InGa3Al2N6 in Cm | DFT-PBEsol (remark: doubtful) | directional harmonic mean hole mass ⟨1/m_h*⟩⁻¹: 0.594 m₀